DFT results

NbV$_{2}$O$_{6}$ (C2/m) was studied in r2SCAN+U, where its calculated band gap equals 1.06 eV.
alpha-gallium oxide was studied in r2SCAN, where its calculated least direct gap equals 3.81 eV. When Ga2O3 (R-3c) is measured, the smallest direct gap is 5.3 eV (α (corundum)).
Within r2SCAN, HfNbFe$_{3}$Al (R3m) is found to have a density of 8.98 g/cm³, an energy above competing phases of 22 meV/atom, a cohesive energy of 5.32 eV/atom and a states at Fermi level of 0.64 per eV per atom.
CrSn$_{2}$O$_{6}$ (Pmn2$_{1}$) was studied in r2SCAN+U+rVV10 (remark: the magnetic order is undecided), where its largest atomic moment equals 1.90 μB, its magnetisation equals 0.23 T, its size of the spin polarisation at Fermi level equals 100 % and its lead of parallel spins over the best other order equals 0.0 meV per magnetic atom.
The (51$\bar{2}$) surface of Na$_{2}$MgSc$_{2}$Te$_{5}$ (C2/m) was studied in r2SCAN+rVV10, where its surface energy equals 0.39 J/m2.
Within HSEsol, double perovskite Cs$_{2}$BiCuCl$_{6}$ is found to have a calculated band gap of 2.11 eV.
La$_{3}$ScAs$_{4}$ (C2/m) was studied in r2SCAN+rVV10, where its net magnetic moment equals 0.00 μB/atom.
HfGe$_{2}$N$_{4}$ (P$\bar{3}$m1) was studied in r2SCAN, where its volume equals 12.1 Å³/atom.
CaMo$_{3}$P (P$\bar{3}$m1) was studied in r2SCAN, where its formation energy equals -0.47 eV/atom.
Within r2SCAN, Sr$_{3}$GeO$_{4}$ (P2$_{1}$/m) is found to have a net magnetic moment of 0.00 μB/atom.
Ti$_{7}$V$_{17}$O$_{56}$ (P$\bar{1}$) was studied in r2SCAN+U, where its calculated least direct gap equals 1.03 eV.
Within r2SCAN, ScAg$_{2}$Sn (P3m1) is found to have a volume of 20.5 Å³/atom.